cubic Sn<sub>7</sub>Ni<sub>3</sub> (Im-3m) by optPBE-vdW (remark: doubtful) => density of states within about 0.4 eV of the Fermi energy 0.504 states/eV per atom